First-principles data

TaIrSi (space group Pnma), Cd dopant on a Ta site (CdTa), 1 out of 8 by HSEsol -> D(E) averaged from about 0.4 eV below to about 0.4 eV above E$_F$ 0.238 states/eV per atom
manganese monoboride (space group I4$_1$/amd), vanadium dopant on a Mn site, 1 out of 16 by hybrid DFT (HSE06) -> D(E) averaged from about 0.4 eV below to about 0.4 eV above E$_F$ 0.258 states/eV per atom, electron spin polarization in an energy window around E$_F$ -13.56 %, net magnetic moment of the simulation cell (spin only) 38.87 Bohr magnetons, maximum spin magnetic moment on a single atom 2.995 Bohr magnetons
ZrRu$_2$SiGe (space group I4mm) by MS-PBEl -> D(E) averaged from about 0.4 eV below to about 0.4 eV above E$_F$ 0.400 states/eV per atom, mixing energy relative to ZrRu$_2$Si$_2$ and ZrRu$_2$Ge$_2$ in the I4/mmm structure -2.134 meV atom⁻¹
RuNiAl$_{12}$ (space group Amm2), neutral H interstitial (H$_{\mathrm{i}}$), 28 atoms per supercell by DFT-LDA -> D(E) averaged from about 0.4 eV below to about 0.4 eV above E$_F$ 0.402 states/eV per atom
Ag$_5$Cu$_3$ (space group C2/m), Co dopant on a Cu site (CoCu) (12-fold site), 1 out of 9 by hybrid DFT (HSE06) (remark: doubtful) -> D(E) averaged from about 0.4 eV below to about 0.4 eV above E$_F$ 0.218 states/eV per atom
ZrTa4C3 (space group P63/mmc) by WC -> D(E) averaged from about 0.4 eV below to about 0.4 eV above E$_F$ 0.497 states/eV per atom
CaMgAu2 (space group P4/mmm) by DFT (PBEsol) -> D(E) averaged from about 0.4 eV below to about 0.4 eV above E$_F$ 0.400 states/eV per atom
Ta$_2$PdAl$_3$ (space group P6$_3$/mmc) by MS-PBEl -> D(E) averaged from about 0.4 eV below to about 0.4 eV above E$_F$ 0.385 states/eV per atom
Sn$_3$Si$_5$C$_3$Ge$_5$ (space group Pm), neutral Si vacancy (VSi) (site 2 of 5), 32 atoms per supercell by HISS -> D(E) averaged from about 0.4 eV below to about 0.4 eV above E$_F$ 0.115 states/eV per atom
Co$_6$NiCu$_3$ (space group P3m1) by HISS -> D(E) averaged from about 0.4 eV below to about 0.4 eV above E$_F$ 0.273 states/eV per atom, electron spin polarization in an energy window around E$_F$ -17.04 %, maximum spin magnetic moment on a single atom 2.175 Bohr magnetons
Sr$_5$Ga$_2$Bi (space group I4/mcm), Sn dopant on a Ga site (SnGa) (site 2 of 2), 12.5% Sn doping by hybrid DFT (HSE06) -> D(E) averaged from about 0.4 eV below to about 0.4 eV above E$_F$ 0.646 states/eV per atom
L13 Pt$_3$Cu, neutral antisite Cu on the Pt sublattice (CuPt) (next to 2 Cu and 10 Pt), 32 atoms per supercell by DFT (r2SCAN) -> D(E) averaged from about 0.4 eV below to about 0.4 eV above E$_F$ 0.871 states/eV per atom